Calculated properties

Na<sub>3</sub>Li<sub>3</sub>ZnNi<sub>2</sub>O<sub>6</sub> (P31m, trigonal)
functional: r²SCAN
density: 3.870 g/cm^3
average nearest-neighbour interatomic distance: 2.023 Å
unit-cell edge length a: 5.674 Å
c lattice constant: 5.672 Å
mean bond length at the Zn site for 4-fold coordination: 1.987 Å
mean bond length at the Ni site for 4-fold coordination: 1.971 Å

GaAlAs2 (Cm)
functional: optB86b-vdW
DOS near E<sub>F</sub> (about ±0.4 eV): 0.387 states/eV per atom

AsP (P2/m, monoclinic), free-standing 2D crystal, 2 monolayers
functional: rVV10
E<sub>vac</sub> − E<sub>CBM</sub>: 4.41 eV

Fe2PdNi (I4/mmm)
functional: r²SCAN
elastic stiffness coefficient c<sub>12</sub>: 178.2 GPa
elastic stiffness coefficient c<sub>13</sub>: 143.1 GPa
elastic stiffness coefficient c<sub>33</sub>: 288.1 GPa
elastic stiffness coefficient c<sub>44</sub>: 95.34 GPa
largest single-site spin moment (m<sub>max</sub>): 3.101 μ_B
Hill-averaged Poisson ratio: 0.336

Pd<sub>2</sub>NiTe<sub>4</sub> (C2/m, monoclinic), (001)-oriented surface, 11.6 Å thick layer
functional: HSE
vacuum work function: 4.85 eV

Ta<sub>4</sub>NbMo<sub>2</sub>C<sub>7</sub> (Cm, monoclinic), neutral vacancy on the C sublattice (V<sub>C</sub>) (next to 1 Mo, 2 Nb and 3 Ta), supercell of 42 atoms
functional: GAM
DOS near E<sub>F</sub> (about ±0.4 eV): 0.408 states/eV per atom

NaTlO<sub>2</sub> (I4<sub>1</sub>/amd, tetragonal), Zn substitutional on Na (Zn<sub>Na</sub>), sublattice concentration 1/8
functional: r²SCAN
substitution energy: 0.94 eV

Co2Pt6Ni (Fmmm), (010) surface, 11.2 Å film
functional: r2SCAN+rVV10
calculated VBM–CBM gap: 0.00 eV

BiIn3Te6 (P21/m), sheet, 1 layer
functional: r2SCAN+D3(BJ)
cleavage energy E<sub>cl</sub>: 0.35 J m⁻²

LaCo<sub>4</sub>B<sub>4</sub> (P4<sub>2</sub>/n, tetragonal), (001)-oriented surface, 5.6 Å thick layer
functional: MS-PBEl
calculated VBM–CBM gap: 0.00 eV

GaP (R-3m, rhombohedral), (0001)-oriented surface, 6.4 Å thick layer
functional: r²SCAN
ionization energy: 5.00 eV
observed: GaP (F-43m): ionisation energy 5.86 eV

ordered Mg<sub>0.4</sub>Cd<sub>0.2</sub>Zn<sub>0.4</sub>S (I-4m2, tetragonal)
functional: r²SCAN
cell volume per atom: 21.9 Å³/atom

Y<sub>2</sub>C, (11-20) surface slab, approximately 7 Å thick, with Lu on the outermost Y sites
functional: GGA-PBEsol
vacuum work function: 2.93 eV

V<sub>4</sub>Pd (Fmmm, orthorhombic), (010)-oriented surface, 4.2 Å thick layer
functional: GGA-PBEsol
E<sub>surf</sub>: 2.45 J m⁻²

Sc<sub>3</sub>Ir<sub>2</sub>Co (Cmmm, orthorhombic), (010)-oriented surface, 13.4 Å thick layer
functional: r²SCAN
DOS near E<sub>F</sub> (about ±0.2 eV): 0.546 states/eV per atom
spin polarization near the Fermi level: -16.25 %
largest single-site spin moment (m<sub>max</sub>): 1.551 μ_B

Mg<sub>4</sub>RhCu (I422, tetragonal)
functional: r²SCAN
unit-cell edge length a: 6.304 Å
c lattice constant: 5.396 Å
density: 4.084 g/cm^3
average nearest-neighbour interatomic distance: 2.688 Å
shortest interatomic distance d<sub>min</sub>: 2.688 Å

SrBi<sub>2</sub>O<sub>6</sub> (P-31m, trigonal), (11-20)-oriented surface, 8.4 Å thick layer
functional: HSE06@PBE
ionization energy: 8.25 eV

Al<sub>2</sub>S<sub>2</sub>Se (C2/m, monoclinic), free-standing 2D crystal, 1 ML
functional: HSE06+D3
remark: doubtful
harmonic mean of the directional hole effective masses: 0.411 mₑ

Ti5Ga3 (C2/c)
functional: GGA-PBEsol
remark: doubtful: it relaxed to a cell whose proportions differ from the given one's by over 8%
DOS near E<sub>F</sub> (about ±0.4 eV): 1.050 states/eV per atom
spin polarization near the Fermi level: -6.81 %
largest single-site spin moment (m<sub>max</sub>): 0.383 μ_B

MgScZr2C (P4/mmm)
functional: HSE
DOS near E<sub>F</sub> (about ±0.4 eV): 0.409 states/eV per atom

YGe (I41/amd), (001) surface, 21.3 Å film
functional: GGA-PBEsol
calculated VBM–CBM gap: 0.00 eV
observed: bulk YGe (Cmcm): band gap 0 eV (metallic, no gap)

Sr<sub>4</sub>ZnIn<sub>3</sub> (P4/mmm, tetragonal), (110)-oriented surface, 11.1 Å thick layer
functional: DFT-LDA
vacuum work function: 2.11 eV

SrAlNbO<sub>5</sub> (C2/c, monoclinic)
functional: r²SCAN
harmonic mean of the directional hole effective masses: 2.256 mₑ

ordered InP<sub>0.25</sub>As<sub>0.25</sub>Sb<sub>0.5</sub> (P3m1, trigonal), (11-20)-oriented surface, 4.4 Å thick layer
functional: GGA-PBEsol
E<sub>surf</sub>: 0.37 J m⁻²